Computed values

compound & space group & method & remark & energy of mixing from Ti3InN and Ti3GaN in the Pm-3m structure [meV/atom] \\
\hline
Ti9InGa2N3 & P-3m1 & SevenNet-0 (machine-learned potential) & doubtful: the cell and its end members may not have kept one structure & 5.632 \\